DFT results

compound & symmetry & method & result \\
\hline
Na2HfGeO5 & No. 129 & r²SCAN+rVV10 & modulus of rigidity (G) 46 GPa; Young's modulus of elasticity 119 GPa \\
Ruddlesden–Popper Sr2FeO3F & - & r²SCAN+U & weighted surface energy γ̄ (Wulff shape) 0.75 J/m^2; Wulff area fraction of the main facet family 51 %; flatness of the equilibrium crystal habit 1.49; Wulff shape elongation 1; sphericity Ψ of the equilibrium particle shape 0.87; formation energy ΔE_f for a 5 nm crystallite -2.821 eV atom⁻¹ \\
MoSb2O6(SO4)2 & No. 148 & r²SCAN+rVV10 & cell volume per atom 12.1 Å3/atom \\
Ca4TiGe3O12 & No. 148 & r2SCAN meta-GGA & formation energy from the elements -2.68 eV atom⁻¹ \\